First-principles data

## Zr2AgCu (space group P4mm), on the lattice of Ti2AgCu
HSE results
density of states N(E) averaged over approximately E_F ± 0.2 eV: 0.411 states/eV per atom
average Fermi velocity: 6.352 10⁵ m/s

## HfSiC2 (space group Pmn21)
GGA-PBEsol results
density of states N(E) averaged over approximately E_F ± 0.2 eV: 0.169 states/eV per atom
G_VRH: 147.8 GPa
VRH-averaged elastic modulus E: 360.3 GPa
ν_H: 0.218
speed of sound (longitudinal, polycrystalline): 6.938 km s⁻¹
transverse sound velocity v_t of the polycrystalline aggregate: 4.164 km s⁻¹

## orthorhombic ordered Ba0.5Sr0.5Mg2InGa (space group No. 38)
GGA-PBEsol results
density of states N(E) averaged over approximately E_F ± 0.2 eV: 0.520 states/eV per atom

## rhombohedral WTa4 (space group No. 166), -3% axial strain in the [11-20] direction
AM05 results
density of states N(E) averaged over approximately E_F ± 0.2 eV: 1.067 states/eV per atom

## tetragonal IrRhSrGe2 (space group No. 119)
HSE results
density of states N(E) averaged over approximately E_F ± 0.2 eV: 0.206 states/eV per atom

## tetragonal NiTiSrAs2 (space group No. 119)
GGA-PBEsol results
density of states N(E) averaged over approximately E_F ± 0.2 eV: 0.231 states/eV per atom
G_VRH: 32.06 GPa
VRH-averaged elastic modulus E: 83.78 GPa
elastic constant C11: 130.8 GPa
elastic constant C12: 55.28 GPa
elastic constant C13: 51.57 GPa

## rhombohedral CuGeAsTe (space group No. 160)
r²SCAN results
density of states N(E) averaged over approximately E_F ± 0.2 eV: 0.266 states/eV per atom
average Fermi velocity: 4.420 10⁵ m/s

## orthorhombic nickel germanide (space group No. 59)
GGA-PBEsol results
density of states N(E) averaged over approximately E_F ± 0.2 eV: 0.323 states/eV per atom
average Fermi velocity: 5.851 10⁵ m/s
G_VRH: 46.95 GPa
VRH-averaged elastic modulus E: 128.2 GPa
ν_H: 0.365
speed of sound (longitudinal, polycrystalline): 5.078 km s⁻¹

## tetragonal ordered Hf0.5Zr0.5AgCuAl (space group No. 115)
TM results
density of states N(E) averaged over approximately E_F ± 0.2 eV: 0.346 states/eV per atom

## cubic NiMoNbTa (space group No. 216), lattice fixed to that of TaNbMoRh
PBEsol+SOC results
density of states N(E) averaged over approximately E_F ± 0.2 eV: 1.161 states/eV per atom
maximum local spin moment: 0.000 μB

## trigonal Cu3Ca2 (space group No. 164)
WC results
density of states N(E) averaged over approximately E_F ± 0.2 eV: 0.539 states/eV per atom

## orthorhombic Ag4PdNi (space group No. 47), lattice fixed to that of PtPdAg4
PBEsol+SOC results
density of states N(E) averaged over approximately E_F ± 0.2 eV: 0.556 states/eV per atom

## orthorhombic AuPtIrTi (space group No. 47)
r²SCAN results
density of states N(E) averaged over approximately E_F ± 0.2 eV: 0.336 states/eV per atom
average Fermi velocity: 3.209 10⁵ m/s

## orthorhombic ordered VTa0.5Nb0.5C2 (space group No. 47)
r²SCAN results
density of states N(E) averaged over approximately E_F ± 0.2 eV: 0.496 states/eV per atom

## tetragonal InPt5P (space group No. 123)
HSE results
density of states N(E) averaged over approximately E_F ± 0.2 eV: 0.126 states/eV per atom

## Ru5Cu3 (space group P-6m2)
PBEsol+SOC results
density of states N(E) averaged over approximately E_F ± 0.2 eV: 0.721 states/eV per atom

## TaMoZn4 (space group F-43m)
GGA-PBEsol results
density of states N(E) averaged over approximately E_F ± 0.2 eV: 0.430 states/eV per atom
G_VRH: 108.6 GPa
VRH-averaged elastic modulus E: 271.5 GPa
elastic constant C11: 336.7 GPa
elastic constant C12: 103.6 GPa
elastic constant C44: 103.5 GPa

## Rh3Ag2Sb (space group P-3m1), +2.4% biaxial strain in the (0001) plane, other dimensions held
DFT-LDA results
density of states N(E) averaged over approximately E_F ± 0.2 eV: 0.987 states/eV per atom

## tetragonal CaMg3 (space group No. 139)
r2SCAN+SOC results
density of states N(E) averaged over approximately E_F ± 0.2 eV: 0.562 states/eV per atom

## monoclinic Al2YSi2 (space group No. 12)
GGA-PBEsol results
density of states N(E) averaged over approximately E_F ± 0.2 eV: 0.574 states/eV per atom
isotropically averaged Drude plasma energy: 6.446 eV
⟨ρλ⟩ (orientational average): 8.726 10⁻¹⁶ Ω m²

## Mo2Ru3Ir2Rh (space group Amm2)
GGA-PBEsol results
density of states N(E) averaged over approximately E_F ± 0.2 eV: 0.542 states/eV per atom
G_VRH: 207.7 GPa
VRH-averaged elastic modulus E: 518.4 GPa
ν_H: 0.248
speed of sound (longitudinal, polycrystalline): 6.497 km s⁻¹
transverse sound velocity v_t of the polycrystalline aggregate: 3.762 km s⁻¹

## YGeTe (space group P4/nmm)
TM results
density of states N(E) averaged over approximately E_F ± 0.2 eV: 0.507 states/eV per atom

## trigonal ordered Hf1.5Zr0.5BS (space group No. 156)
WC results
density of states N(E) averaged over approximately E_F ± 0.2 eV: 0.407 states/eV per atom

## tetragonal WTi2 (space group No. 139), (001) in-plane biaxial strain of -1.5%
HSE results
density of states N(E) averaged over approximately E_F ± 0.2 eV: 1.096 states/eV per atom
average Fermi velocity: 3.506 10⁵ m/s
energy difference ΔE with respect to the unstrained lattice: 4.709 meV/atom
average of the two in-plane principal stresses (tension taken as positive): -3.296 GPa

## orthorhombic InCuPt2 (space group No. 65)
optPBE-vdW results
density of states N(E) averaged over approximately E_F ± 0.2 eV: 0.302 states/eV per atom
average Fermi velocity: 7.948 10⁵ m/s
isotropically averaged Drude plasma energy: 5.836 eV
⟨ρλ⟩ (orientational average): 12.38 10⁻¹⁶ Ω m²

## WCu (space group Pmmn)
rSCAN results
density of states N(E) averaged over approximately E_F ± 0.2 eV: 0.412 states/eV per atom
average Fermi velocity: 5.431 10⁵ m/s

## anti-ThCr2Si2-type BiLa2O2
GGA-PBEsol results
density of states N(E) averaged over approximately E_F ± 0.2 eV: 0.157 states/eV per atom

## trigonal Ir2HfSc2 (space group No. 164), +2.25% axial strain along [11-20] at fixed cross-section
vdW-DF3-opt2 results
density of states N(E) averaged over approximately E_F ± 0.2 eV: 0.610 states/eV per atom
energy difference ΔE with respect to the unstrained lattice: 6.328 meV/atom
σ (uniaxial, tension positive): 4.754 GPa

## tetragonal RhLaSiN (space group No. 129)
GGA-PBEsol results
density of states N(E) averaged over approximately E_F ± 0.2 eV: 0.377 states/eV per atom
G_VRH: 76.94 GPa
VRH-averaged elastic modulus E: 199.1 GPa
elastic constant C11: 224.9 GPa
elastic constant C12: 117.6 GPa
elastic constant C13: 115.0 GPa

## trigonal Al2CuPt3 (space group No. 156), (0001) in-plane biaxial strain of +2.4%
rMS-RPBEl results
density of states N(E) averaged over approximately E_F ± 0.2 eV: 0.498 states/eV per atom
energy difference ΔE with respect to the unstrained lattice: 13.06 meV/atom
average of the two in-plane principal stresses (tension taken as positive): 5.818 GPa

## monoclinic ordered P2Se0.5Te2.5 (space group No. 12)
DFT-LDA results
remark: doubtful
density of states N(E) averaged over approximately E_F ± 0.2 eV: 0.397 states/eV per atom

## tetragonal Cu4Zn2Pt (space group No. 139)
vdW-DF-cx results
density of states N(E) averaged over approximately E_F ± 0.2 eV: 0.199 states/eV per atom